Calculated properties

At the r²SCAN+rVV10 level, SrAs (Pbca) shows an average Bader charge of Sr of 1.40 e and an average Bader charge of As of -1.40 e. According to r²SCAN, Zn2Ni2Ca3P4 (P-3m1) has an imaginary part of the interband dielectric function at 0.5 eV of 2.3, an imaginary part of the interband dielectric function at 0.75 eV of 15, an imaginary part of the interband dielectric function at 1 eV of 4.3, an imaginary part of the interband dielectric function at 1.25 eV of 3.3, an imaginary part of the interband dielectric function at 1.5 eV of 6.8 and an imaginary part of the interband dielectric function at 2 eV of 3.9. At the r²SCAN level, Sn2GaNi9 (P4/mmm) shows a heat of formation of -0.17 eV per atom. At the HSE06 level, MnPbKCl5 (C2/c) shows a largest magnitude of the magnetisation integrated over one Mn-centred atomic sphere of 4.35 μ_B. According to r²SCAN, Ti4Nb3Bi (P4/mmm) has a V/N of 18.3 Å³ per atom. At the r²SCAN level, ZnCuPt2Sc2 (Ibam) shows a ratio of absorption cross-section to particle volume for a small sphere suspended in water at wavelengths of 400 to 700 nm of 16 μm²/μm³ and a ratio of absorption cross-section to particle volume for a small sphere suspended in water at wavelengths of 700 to 1350 nm of 5.5 μm²/μm³. According to r²SCAN, SrFe3Ge2 (P63/mmc) has a ratio of absorption cross-section to particle volume for a small sphere suspended in water at wavelengths of 400 to 700 nm of 23 μm²/μm³ and a ratio of absorption cross-section to particle volume for a small sphere suspended in water at wavelengths of 700 to 1350 nm of 6.3 μm²/μm³. According to r²SCAN+rVV10, YI2F (Immm) has a V/N of 33.8 Å³ per atom.